- ordered CuIn0.5Ga0.5O2 (space group P-3m1): MACE-MPA-0+D3(BJ) (machine-learned potential) elastic constant C44 24.27 GPa
- BN (space group P-6m2), neutral F interstitial, 36-atom cell, N-rich: DFT (LDA) (remark: doubtful: it includes the strain energy of another functional's geometry) formation energy -0.26 eV
- Hf3P2S3 (space group P-62m): DFT (r2SCAN) (remark: doubtful: the cell is unstable against strain in DFT) elastic constant C11 255.7 GPa, elastic constant C12 113.4 GPa, elastic constant C13 34.73 GPa, elastic constant C33 160.1 GPa, elastic constant C44 -14.88 GPa
- Hf3Sb2S3 (space group P-62m): DFT-PBEsol computed band gap 0.00 eV
- TiSnS4 (space group P2/m): DFT (LDA) (remark: doubtful: it includes the strain energy of another functional's geometry) formation energy -0.90 eV per atom
- TaMo2SbN2 (space group P4mm): PET-OMAD-S (machine-learned potential) volume 13.1 Å³ per atom
- Al2PAs (space group R3m), (11-20) surface, 3.9 Å film: DFT (LDA) electron affinity 3.94 eV
- Zn4HfSnO8 (space group F-43m): DFT-PBE shear modulus (Hill average) 46.90 GPa, Young's modulus (Hill average) 127.6 GPa, highest zone-centre vibration of the computed cell 730.9 cm⁻¹, Poisson's ratio (Hill average) 0.361, longitudinal speed of sound in a polycrystal 5.638 km/s, transverse speed of sound in a polycrystal 2.632 km/s
- YRu3B2 (space group P6/mmm), P_{B}, doped with 8.33% phosphorus: DFT (r2SCAN) density of states within about 0.4 eV of the Fermi level 0.586 states/eV per atom
- CoAg2Cu(010) surface (space group C2/m), t_film = 4.0 Å: DFT-PBEsol computed band gap 0.00 eV
- CdBiS2Br (space group C2/m), (010) surface, 6.0 Å film: PET-MAD-S 1.6 (machine-learned potential) surface energy 0.58 J/m²
- Sc3In, thin film exposing the (111) face, thickness t ≈ 8 Å: DFT-PBE density of states within about 0.2 eV of the Fermi level 1.634 states/eV per atom